First-principles data

* Be at the Σ5 (310)[001] symmetric tilt grain boundary in fcc Cu, most stable interstitial site, one solute atom per 0.81 nm²: r2SCAN meta-GGA (remark: this method missed its lab check) solute segregation energy, referenced to a substitutional site in bulk Cu (negative values favour segregation) -0.51 eV
* fluorinated hexagonal (wurtzite) ZnO(10-10) with a surface F density of 11.9 nm⁻², surface Zn atom (bonded to 2 F and O, and to S of the adsorbate; 0.2 Å below the adsorbate-free surface's top heavy atom) beside intact adsorbed EtSH, coverage 0.75 per nm²: r2SCAN+rVV10 (remark: the surface is metastable, as it has a lower form; a bond of the surface opens) length of the shortest zinc–fluorine bond 1.91 Å, longest Zn–F bond length 1.97 Å, Zn-O bond distance 1.93 Å, distance from surface Zn to the bonded S atom of the adsorbate 2.33 Å
* a-InGaZnO4 (cooling rate 3 K/ps), O atom (bonded to 1 Ga and 3 Zn; to 2 Ga and 2 Zn without the defect; 2.49 Å from the defect) at an O vacancy with one H 3.4 Å away (charge -1; as H on metal; the missing O was bonded to 2 Ga and 2 Zn; the metals nearest to the vacant site are Zn at 1.3 Å, Zn at 1.6 Å, Ga at 2.3 Å, In at 2.8 Å and Ga at 3.2 Å): LAK on r2SCAN geometries (remark: such values missed their lab check; a learned potential made the glass; it may ionize in a larger cell; metals trap two of the electrons, and in HSE06 such forms are almost never as stable as charge +1) C_Q (e²qQ/h) of ¹⁷O 3.22 MHz
* baddeleyite-type hafnium oxide, complex of the oxygen vacancy and strontium substituting for hafnium (V_O–Sr_Hf), on the O site with 3 Hf neighbours at a mean 2.08 Å, net spin 1 μB at charge -1 and 0 μB at charge -2: HISS (remark: such values missed their lab check) vertical excitation energy from the defect level to the CBM, initial charge state -2 2.03 eV
* added Ir atom in a-MgSiO3, charge -1, Fermi level at mid-gap, mean over cells' lowest sites: DD-PBE0 on r2SCAN geometries (remark: not checked against measurements; a learned potential made the glass) solution energy relative to a free Ir atom -1.11 eV
* TaBr5 adsorbed on Al-terminated Al3Ta(110) precovered with 17.2 Al per nm², 1.4 nm² cell: rev-vdW-DF2 shortest Ta–Al bond length between adsorbate and surface 2.69 Å, shortest Br–Al bond length between adsorbate and surface 2.49 Å, d_max(Ta-Br) within the adsorbate 2.83 Å
* Al(dmap)I adsorbed on Al/Cu-terminated θ-CuAl2(101), dmap: 1-dimethylamino-2-propoxide: rev-vdW-DF2 Al–N bond length in the adsorbate 2.08 Å, d_max(C-N) within the adsorbate 1.50 Å, Al–I bond length in the adsorbate 2.58 Å
* otherwise H-terminated Si(110), band of the twist of SiH2 bonded to C and Ge (mixed with the rock of CH3 bonded to Si; one mode per cell) at the reacting site after the step SiH3CH3(g) → SiH2CH3* + H* (at two bonded surface atoms (bare Ge and bare Ge)), 1.3 nm² cell: DFT (PBEsol) (remark: not checked against measurements; the product may have lower forms; rough, from few k-points) infrared intensity per cell, sum of the two in-plane polarizations 23 km/mol
* amorphous In-Ga-Zn oxide (In:Ga:Zn = 1:4:1), Ga atom (bonded to 4 O; 3.77 Å from the defect) at an O vacancy with one H 2.6 Å away (charge -1; as H on metal; the missing O was bonded to 1 In and 2 Ga; the metals nearest to the vacant site are Ga at 1.4 Å, In at 1.9 Å, Ga at 2.1 Å, Zn at 3.1 Å and Ga at 3.4 Å): r2SCAN meta-GGA (remark: not checked against measurements; a learned potential made the glass; metals trap two of the electrons, and in HSE06 such forms are almost never as stable as charge +1; without the cell's charged background, about 0.2 eV higher per unit of positive charge; with the core hole its sign may differ) initial-state ΔBE(Ga 1s) vs. the Ga mean in the defect-free film 0.05 eV, initial-state Ga 1s core-level binding energy shift relative to the same atom in the defect-free structure 0.08 eV
* amorphous In-Zn oxide (In:Zn = 5:1), O atom (bonded to 3 In and 1 Zn at 2.00 to 2.33 Å), defect-free, quenched sample 6: r2SCAN meta-GGA (remark: such values missed their lab check; a learned potential made the glass) C_Q (e²qQ/h) of ¹⁷O 3.80 MHz, EFG tensor asymmetry 0.38
* reaction CHNH2* → CHNH* + H* on Al-terminated D023-ZrAl3(110): r2SCAN+rVV10//rev-vdW-DF2 (remark: the same calculation in rev-vdW-DF2 missed its lab check) activation energy (E_a) relative to the adsorbed reactant state 1.05 eV
* Si2N2O on Si(001), Si dangling bond (backed by three Si, a centre of the Pb family) with added Cl near the interface, 0.9 Å into the Si from interface 1: HSE06 hybrid DFT (remark: one site in one model; the site was built around H, so may be tight; a lower structure may be missing; not checked against measurements) defect passivation energy with chemical potentials set by Cl2 molecules (Fermi energy at Si midgap, negative if exothermic) -1.35 eV, reaction energy for passivation by HCl with release of 1/2 H2 (E_F at Si mid-gap, negative = exothermic) -0.37 eV
* one adsorbed Ga atom on an Fe(100) substrate: RPBE (remark: the same calculation in r2SCAN+rVV10 missed its lab check on barriers) activation energy for adatom hopping along the easiest direction 0.658 eV, exchange-mechanism migration barrier of the adatom at the surface 0.659 eV
* the reactant complex of the gas-phase ligand exchange InF3 + BCl3 → InClF2 + BCl2F, singlet: r2SCAN-D4//ωB97X-D3(BJ) (remark: not checked against measurements) enthalpy relative to the separated reactants at 298 K -42.7 kJ/mol
* amorphous gallium zinc oxide with an atomic Ga:Zn ratio of 2:1, O atom (bonded to 2 Ga and 1 Zn; 3.42 Å from the defect) at interstitial H (charge +1; as a hydroxyl; nearest metals Ga at 2.4 Å, Zn at 2.5 Å, Zn at 2.6 Å, Ga at 2.7 Å and Ga at 3.0 Å): LAK on r2SCAN geometries (remark: such values missed their lab check; a learned potential made the glass; includes a lasting rearrangement of the glass) C_Q (e²qQ/h) of ¹⁷O 5.55 MHz
* SiH2Cl2* → SiH2Cl* + Cl* step on CoSi2(111) with Si termination and 4.0 Cp per nm² preadsorbed, 1.49 nm² cell: harmonic transition-state theory on RPBE//rev-vdW-DF2 (remark: the layer has a lower arrangement that the search missed; the barrier may be too low, as DFT didn't follow the whole path; the reactant is unbound in this method, so this means little) log10 of the forward rate coefficient in s⁻¹ at 200 °C -10.8, log10 of the forward rate coefficient in s⁻¹ at 300 °C -6.7, log10 of the forward rate coefficient in s⁻¹ at 400 °C -3.8
* interstitial hydrogen in an m-HfO2(001) stack contacted on both sides by TiN(111) electrodes, 2.8 Å inside the electrode from interface 1, 6.3×10¹³ per cm²: DFT (PBEsol) (remark: one site in one model; not checked against measurements) E_f(E_F,electrode) relative to molecular H2 2.07 eV
* o-phase Hf0.5Zr0.5O2 MIM stack with TiN(111) as both electrodes, Ti atom (bonded to 5 N at 2.05 to 2.16 Å and 1 O at 2.18 Å; bonded to the added O; 2.4 Å into the electrode from the electrode's outer plane that the polarization points towards) at O on N's site (1.2 Å into the electrode from the electrode's outer plane that the polarization points towards) in a stack: LAK ΔSCF on r2SCAN geometries (remark: atoms' shifts narrowly missed their lab check; one small model of the interface; the stack's own moments are left out) change in the same atom's Ti 2p binding energy on introducing the defect 0.03 eV
* monoclinic zirconia (P21/c), complex of niobium substituting for zirconium and nitrogen substituting for oxygen (Nb_Zr–N_O), charge -1, spin 1/2, on the O site with 4 Zr at a mean 2.21 Å, about C1 symmetry, nucleus: Zr with 6 O at 2.07 to 2.31 Å and 1 N at 2.19 Å, 3.34 Å from the atom with the most spin: HSE06 hybrid DFT (remark: hardly checked against measurements for such a metal; the isotropic part is numerically unsure by about 3 MHz; the isotropic part lacks core polarization) ⁹¹Zr Fermi contact term A_iso -5.20 MHz
* SiO2(101) (α-cristobalite, OSiMe3: 2.4 nm⁻², OH: 2.4 nm⁻²), O atom (in a molecule with no bond to the surface; bonded to H and C; donating an H bond to O) of intact adsorbed EtCOOH, coverage 0.61 per nm²: HSE06 ΔSCF on r2SCAN+rVV10 geometries (remark: not checked against measurements; one of several forms of this termination; at best metastable, as a reacted form is lower) core-level O 1s binding-energy shift (relative to O bonded to H and C in gaseous EtCOOH) -1.59 eV
* SrF2(111), ligand transfer F* + AlCl(CH3)2 → CH3* + AlFCl(CH3), which hands CH3 to a top Sr atom (originally bonded to 7 F), 1.29 nm² cell: r2SCAN+rVV10 d(C–Sr) of the new bond in the product 2.85 Å
* zirconium disilicide (ZrSi2) (Cmcm), C49 structure, axes c < a < b, in tension along [010], other stresses relaxed: r2SCAN meta-GGA length of the most stretched Zr–Si bond at 0% tensile strain 2.981 Å, length of the most stretched Zr–Si bond at 1% tensile strain 2.995 Å, length of the most stretched Zr–Si bond at 2.5% tensile strain 3.018 Å, length of the most stretched Zr–Si bond at 5% tensile strain 3.058 Å, length of the most stretched Zr–Si bond at 7.5% tensile strain 3.103 Å, length of the most stretched Zr–Si bond at 10% tensile strain 3.151 Å
* freestanding (010)-oriented nonpolar Pbcn Hf0.5Zr0.5O2 thin film with a thickness of 6 cation layers, indexed on a 4.9 × 5.7 × 5.2 Å cell, Hf and Zr in alternate planes, with 2 H2O taken up on each face per 26 Å² cell: LDA on r2SCAN+rVV10 geometries (remark: the same calculation in r2SCAN+rVV10 missed its lab check; the bare film is only metastable; it may have no barrier to the lower form; only metastable) average adsorption energy E_ads per H2O molecule, referenced to the clean slab (negative if favourable) -1.596 eV
* NH2/NH-terminated β-Si3N4(0001) (6.0 NH2 nm⁻², 6.0 NH nm⁻²), band of the bend of CH bonded to two C and Ru (the 6th highest in wavenumber of 7 such; 2 modes per cell) at the reacting site after the step Ru(chd)(CO)3 → Ru(chd)(CO)2* + CO (chd = 1,3-cyclohexadiene), 1.5 nm² cell: r2SCAN+rVV10 (remark: not checked against measurements; the product may have lower forms) IR intensity per cell from the dynamic dipole normal to the surface 4.6 km/mol